w-aluminium nitride, antimony incorporated on the nitrogen sublattice (Sb_N), charge +3, spin 3/2, about C3v symmetry, nucleus: N with 4 Al at 1.87 to 1.93 Å, 2.93 Å from the atom with the most spin, mean of 3 alike by r2SCAN on HSE06 geometries (remark: the ground state is unsure; in a test radical the isotropic part was over 25% off the all-electron value) → isotropic ¹⁴N hyperfine coupling a 7.64 MHz, axial ¹⁴N hyperfine coupling b (A∥ = a + 2b) 2.51 MHz
wurtzite gallium mononitride, lithium–scandium complex (Li_Ga–Sc_Ga), charge 0, spin 1, about Cs symmetry, nucleus: N with 3 Ga at 1.94 to 1.96 Å and 1 Li at 2.22 Å, with the most spin, mean of 2 alike by r2SCAN on HSE06 geometries (remark: in a test radical the isotropic part was over 25% off the all-electron value) → isotropic ¹⁴N hyperfine coupling a 22.0 MHz, axial ¹⁴N hyperfine coupling b (A∥ = a + 2b) 15.4 MHz